Calculated properties

Formula & Symmetry & Method & Remark & Result \\
\hline
Cl4 Li1 V1 & P$\bar{1}$, triclinic & r2SCAN+U+rVV10 & - & effective mass of electrons 19.00 mₑ \\
Au1 Pd1 Zr1 & I4mm, tetragonal & r²SCAN & - & reflectivity at 450 nm 43 %; reflectivity at 550 nm 48 %; reflectivity at 633 nm 44 %; reflectivity at 650 nm 43 % \\
TiCoIr6 & P4/mmm & r²SCAN & - & cell volume per atom 13.9 A^3/atom \\
Co1 Cu3 Pd6 & P2$_1$/m, monoclinic & r²SCAN & - & DOS at the Fermi level 0.46 per eV per atom \\
Ag2 Cr1 F8 Tl1 & P2/m, monoclinic & r2SCAN+U & - & electron DOS effective mass 0.74 mₑ; electron effective density of states (Nc) at 300 K 1.6e+19 per cm³; separation between the lowest conduction band and the next one of the same spin 1.09 eV; hole effective mass m$_h$* 10 mₑ; DOS effective mass m*$_{DOS}$ (holes) 14 mₑ; effective DOS N$_v$ (T = 300 K) 1.3e+21 per cm³ \\
Hf1 Ni9 Zr2 & P4/mmm, tetragonal & r²SCAN & - & ρλ along the worst axis 60.0 ×10⁻¹⁶ Ω m² \\
Ag1 Ba2 Ge3 Pt4 & P$\bar{4}$m2, tetragonal & r²SCAN & - & n(Ge 4s) per atom summed over filled states 1.6; band center ε_4s − E$_F$ of occupied Ge states -8.79 eV; n(Ge 4p) per atom summed over filled states 3.0; band center ε_4p − E$_F$ of occupied Ge states -3.52 eV \\
Cs1 Gd2 Li1 S4 & Cmcm, orthorhombic & r2SCAN+rVV10 & - & electron m* (∥ a) 0.36 mₑ; electron effective mass m$_e$* along the b direction 0.99 mₑ; electron m* (∥ c) 1.9 mₑ \\
B1 Cu1 N1 Y1 & P4/nmm, tetragonal & r²SCAN & - & hyperbolic bandwidth 0.00 eV; ⟨ε$_2$^inter⟩ (800–2500 nm) 16 \\
Au2 Ga1 Y3 & P4/mmm, tetragonal & r²SCAN & - & Ga-site V$_{zz}$ -1.82 ×10²¹ V/m²; Ga-site field-gradient asymmetry parameter 0.00; modulus of the gallium nuclear quadrupole coupling e²Qq/h 7.51 MHz; highest nuclear quadrupole resonance frequency of gallium 3.75 MHz \\
Cu1 Ir1 Sc2 & P4/mmm, tetragonal & r²SCAN & - & density of states at the Fermi energy including spin-orbit interaction 0.55 per eV per atom; cohesive energy with SOC 5.29 eV/atom \\
La4SbTe2S & P2/m & r2SCAN+rVV10 & - & ε′(633 nm) 4.4; dielectric loss factor ε″ at 633 nm wavelength 3.5 \\
Sr2In3Ge2 & C2/m & r²SCAN & - & average partial charge on strontium by Bader partitioning 1.32 e; average partial charge on indium by Bader partitioning -0.21 e; average partial charge on germanium by Bader partitioning -1.01 e \\
Ta7Nb5 & Immm & r²SCAN & - & DOS at the Fermi level 1.30 per eV per atom \\
K5LiO2S & P4/mmm & HSE & - & calculated band gap 2.52 eV \\
Ag1 P1 Pt3 & C2/m, monoclinic & r²SCAN & - & ε$_2$ at 3 eV excluding the intraband (Drude) term 9.8; ε$_2$ at 5 eV excluding the intraband (Drude) term 8.2 \\
Cd1 O4 Ti1 Tl2 & Pmn2$_1$, orthorhombic & r2SCAN+rVV10 & - & mean Bader basin volume V$_{Bader}$ of Tl 30.3 Å³; mean Bader basin volume V$_{Bader}$ of Cd 17.4 Å³; mean Bader basin volume V$_{Bader}$ of Ti 8.4 Å³; mean Bader basin volume V$_{Bader}$ of O 15.6 Å³ \\
B1 Fe1 H2 O6 P1 & P3$_2$21, trigonal & r2SCAN+U & - & n(Fe 3d) per atom summed over filled states 6.2; occupied Fe 3d band centre relative to the VBM -3.34 eV; n(H 1s) per atom summed over filled states 0.3; occupied H 1s band centre relative to the VBM -8.52 eV; n(B 2p) per atom summed over filled states 1.1; occupied B 2p band centre relative to the VBM -8.20 eV \\
Cl3 Er1 Ho1 N1 & C2/m, monoclinic & HSE & 4f levels left out & calculated band gap 3.07 eV \\
Mn3 Zn5 & Cmmm, orthorhombic & r²SCAN & - & magnetic moment per atom 0.46 μB per atom \\
Sr3Al2HfO8 & P-3m1 & r²SCAN & - & Al-site V$_{zz}$ -3.64 ×10²¹ V/m²; Al-site field-gradient asymmetry parameter 0.00; modulus of the aluminum nuclear quadrupole coupling e²Qq/h 12.9 MHz; highest nuclear quadrupole resonance frequency of aluminum 3.87 MHz; Hf-site V$_{zz}$ -8.83 ×10²¹ V/m²; Hf-site field-gradient asymmetry parameter 0.00 \\
C11H12N2O2 & P-1 & HSE & - & calculated band gap 4.43 eV \\
Na2Ca3HfO6 & C2/m & r²SCAN & - & valence-band separation E$_{v1}$ − E$_{v2}$ 0.00 eV \\
Ba1 O5 Sm2 Zn1 & Pnma, orthorhombic & r²SCAN & - & Ba-site V$_{zz}$ 11.8 ×10²¹ V/m²; Ba-site field-gradient asymmetry parameter 0.19; modulus of the barium nuclear quadrupole coupling e²Qq/h 67.5 MHz; highest nuclear quadrupole resonance frequency of barium 33.9 MHz; Zn-site V$_{zz}$ 3.76 ×10²¹ V/m²; Zn-site field-gradient asymmetry parameter 0.13 \\
Cl1 Er1 H2 O2 & P2$_1$/m, monoclinic & r2SCAN+rVV10 shifted to the HSE06 gap & - & index of refraction at 589 nm approximately perpendicular to the bc-plane 1.78; n$_b$(589 nm) 1.84; principal index of refraction at λ = 589 nm with vibration direction 6° from c 1.85 \\
Ba7 Na3 Pd2 & Cmmm, orthorhombic & r²SCAN & - & ε$_2$ at 3 eV excluding the intraband (Drude) term 3.7; ε$_2$ at 5 eV excluding the intraband (Drude) term 1.4 \\
La1 Sb3 & C2/m, monoclinic & r2SCAN+rVV10 & - & lightness (L*) 79; a* 1; CIELAB b* -1; chroma in the CIE L*a*b* colour space 1 \\
Cu2 Ga1 & P$\bar{6}$2m, hexagonal & r²SCAN & - & hyperbolic bandwidth 0.00 eV; ⟨ε$_2$^inter⟩ (800–2500 nm) 24 \\
Se5 Y2 Zr1 & Cmcm, orthorhombic & r2SCAN+rVV10 shifted to the HSE06 gap & - & n$_a$(589 nm) 2.94; n$_b$(589 nm) 2.99; n (E ∥ c, λ = 589 nm) 3.28 \\
Ga1 Pd12 Sn3 & P4/mmm, tetragonal & r²SCAN & - & plasma frequency ω$_p$ 3.19 eV; Fermi velocity v$_F$ (rms) 3.12 ×10⁵ m/s; ρ·λ 17.9 ×10⁻¹⁶ Ω m²; minimum plasma frequency 3.10 eV; ħω_p (max) 3.24 eV; resistivity × MFP along the best axis 17.6 ×10⁻¹⁶ Ω m² \\
argyrodite-type Ag$_7$TaS$_6$ & Pc, monoclinic & r2SCAN+SOC & - & valence-band spin splitting 12 meV; spin-splitting energy ΔE (CB) 0.00 meV \\
B6 Ta1 Y2 & P6/mmm, hexagonal & r²SCAN & metallic, and in good metals electrons carry most of the heat & Pugh's ratio B/G 1.13; v$_l$ 7.82 km/s; shear-wave speed c$_s$ 4.98 km/s; average acoustic velocity 5.47 km/s; Debye characteristic temperature 734 K; lower limit of lattice thermal conductivity 2.0 W/mK \\